Simulation summary

With r2SCAN+rVV10, we obtain for YTlCl₆ (R3̄) an effective mass of electrons of 1.50 mₑ.
With r2SCAN, we obtain for Na₂SiN₂ (Ibam) an effective mass of electrons of 0.39 mₑ.
With r2SCAN+rVV10, we obtain for HfMnNa₂Te₄ (P2/m) an effective mass of electrons of 0.41 mₑ.
Calculations on MgFrSb (P4/nmm) with r2SCAN+rVV10 yield an effective mass of electrons of 0.33 mₑ.
Calculations on ZnYPO (R3̄m) with r2SCAN yield an effective mass of electrons of 0.87 mₑ.
With r2SCAN+rVV10, we obtain for CsTlB2Cl8 (R-3) an effective mass of electrons of 1.10 mₑ.
Calculations on ScBiO₃ (C2/m) with r2SCAN yield an effective mass of electrons of 0.98 mₑ.
With r2SCAN+rVV10, we obtain for Ag₂K₃CsSb₂ (Pm) an effective mass of electrons of 0.37 mₑ.
Calculations on CrAg₂F₅ (Immm) with r2SCAN+U yield an effective mass of electrons of 0.64 mₑ.
Calculations on CsIn2TiBr6 (Cm) with r2SCAN+U+rVV10 yield an effective mass of electrons of 26.00 mₑ.
Calculations on C₁₅H₁₃FO₃S (P1̄) with r2SCAN+rVV10 yield an effective mass of electrons of 4.40 mₑ.
Calculations on MnGe₂O₆ (C2/c) with r2SCAN+U yield an effective mass of electrons of 5.00 mₑ.
With r2SCAN, we obtain for MnTl₂K₂O₆ (C2/m) an effective mass of electrons of 0.52 mₑ.
With r2SCAN, we obtain for PaTbSr₂O₆ (P2₁/c) an effective mass of electrons of 32.00 mₑ.
With r2SCAN+rVV10, we obtain for CuCsS₆ (P1̄) an effective mass of electrons of 1.10 mₑ.
Calculations on BaGa4Se7 (Pc) with r2SCAN+rVV10 yield an effective mass of electrons of 0.24 mₑ.